PBE0-D3(BJ)//ωB97X-D3(BJ) gives the gas-phase dissociation HNMe2 → NHMe + CH3 (parent molecule: dimethylamine) (remark: not checked against measurements) a bond dissociation energy at 0 K of 3.33 eV. PBE0-D3(BJ)//ωB97X-D3(BJ) predicts that vapor-phase Ir(CO)(PF<sub>3</sub>) splitting into neutral Ir(PF<sub>3</sub>) and CO fragments (remark: not checked against measurements) has a bond dissociation energy at 0 K of 2.17 eV. r2SCAN-D4//ωB97X-D3(BJ) predicts that the gas-phase dissociation tBuF → CH3CFCH3 + CH3 (parent molecule: tert-butyl fluoride) (remark: not checked against measurements) has a bond dissociation energy at 0 K of 3.41 eV. r2SCAN-D4//ωB97X-D3(BJ) gives the gas-phase dissociation Rh(dmae)2 → Rh(dmae) + dmae (dmae: 2-dimethylaminoethoxo) (remark: not checked against measurements; a ground state's spin is unsure) a bond dissociation energy at 0 K of 4.81 eV. B2GP-PLYP-D3(BJ)//ωB97X-D3(BJ) predicts that the gas-phase dissociation TaO2F → TaO2 + F (remark: not checked against measurements) has a bond dissociation energy at 0 K of 5.92 eV. PBE0-D3(BJ)//ωB97X-D3(BJ) gives Br atom loss from gaseous ReOBr to form ReO (remark: not checked against measurements; a ground state's spin is unsure; lacks the spin-orbit correction) a bond dissociation energy at 0 K of 4.20 eV. ωB97M-V//ωB97X-D3(BJ) predicts that vapor-phase ZnCl(OCH<sub>2</sub>CF<sub>3</sub>) splitting into neutral ZnCl and OCH<sub>2</sub>CF<sub>3</sub> fragments (remark: not checked against measurements) has a bond dissociation energy at 0 K of 3.71 eV. B2GP-PLYP-D3(BJ)//ωB97X-D3(BJ) gives the gas-phase dissociation MoCp(allyl) → MoCp + allyl (remark: not checked against measurements; a ground state's spin is unsure) a bond dissociation energy at 0 K of 3.92 eV. B2GP-PLYP-D3(BJ)//ωB97X-D3(BJ) gives vapor-phase CoCl<sub>2</sub>(PH<sub>3</sub>) splitting into neutral CoCl<sub>2</sub> and PH<sub>3</sub> fragments (remark: not checked against measurements) a bond dissociation energy at 0 K of 0.70 eV. PBE0-D3(BJ)//ωB97X-D3(BJ) gives I atom loss from gaseous SiHFI<sub>2</sub> to form SiHFI (remark: not checked against measurements) a bond dissociation energy at 0 K of 3.13 eV. CCSD(T)//ωB97X-D3(BJ) gives Cl atom loss from gaseous LaFCl<sub>2</sub> to form LaFCl (remark: not checked against measurements) a bond dissociation energy at 0 K of 5.29 eV. ωB97M-V//ωB97X-D3(BJ) gives the gas-phase dissociation InEtCl2 → InCl2 + C2H5 (remark: not checked against measurements) a bond dissociation energy at 0 K of 2.51 eV. r2SCAN-D4//ωB97X-D3(BJ) gives the gas-phase dissociation SbH2Me → SbHMe + H (remark: not checked against measurements) a bond dissociation energy at 0 K of 2.72 eV. r2SCAN-D4//ωB97X-D3(BJ) gives the gas-phase dissociation FeF(CO)2 → FeF(CO) + CO (remark: not checked against measurements; a ground state's spin is unsure) a bond dissociation energy at 0 K of 1.04 eV. B2GP-PLYP-D3(BJ)//ωB97X-D3(BJ) predicts that F atom loss from gaseous Si<sub>2</sub>F<sub>6</sub> to form SiF<sub>3</sub>SiF<sub>2</sub> (parent molecule: hexafluorodisilane) (remark: not checked against measurements) has a bond dissociation energy at 0 K of 6.78 eV. r2SCAN-D4//ωB97X-D3(BJ) gives the gas-phase dissociation InMe3(py) → InMe2(py) + CH3 (py: pyridine) (remark: not checked against measurements) a bond dissociation energy at 0 K of 2.50 eV. ωB97M-V//ωB97X-D3(BJ) predicts that the gas-phase dissociation MgMeCl → MgCl + CH3 (remark: not checked against measurements) has a bond dissociation energy at 0 K of 2.83 eV. PBE0-D3(BJ)//ωB97X-D3(BJ) gives the gas-phase dissociation TiMeF2 → TiF2 + CH3 (remark: not checked against measurements) a bond dissociation energy at 0 K of 2.72 eV. r2SCAN-D4//ωB97X-D3(BJ) gives the gas-phase dissociation GaMe(NEt2) → Ga(NEt2) + CH3 (remark: not checked against measurements) a bond dissociation energy at 0 K of 1.07 eV. ωB97M-V//ωB97X-D3(BJ) gives the gas-phase dissociation HiPr-fmd → CH3CHNCHNHCH(CH3)2 + CH3 (parent molecule: N,N'-diisopropylformamidine) (remark: not checked against measurements) a bond dissociation energy at 0 K of 3.27 eV. ωB97M-V//ωB97X-D3(BJ) predicts that Cl atom loss from gaseous GeClBr<sub>2</sub> to form GeBr<sub>2</sub> (remark: not checked against measurements) has a bond dissociation energy at 0 K of 2.00 eV. B2GP-PLYP-D3(BJ)//ωB97X-D3(BJ) gives H atom loss from gaseous GeH(NH<sub>2</sub>)<sub>2</sub> to form Ge(NH<sub>2</sub>)<sub>2</sub> (remark: not checked against measurements) a bond dissociation energy at 0 K of 1.11 eV. B2GP-PLYP-D3(BJ)//ωB97X-D3(BJ) gives the gas-phase dissociation AlH2(NEtMe) → AlH(NEtMe) + H (remark: not checked against measurements) a bond dissociation energy at 0 K of 3.58 eV. CCSD(T)//ωB97X-D3(BJ) predicts that Br atom loss from gaseous CFClBrI to form CFClI (remark: not checked against measurements) has a bond dissociation energy at 0 K of 2.47 eV.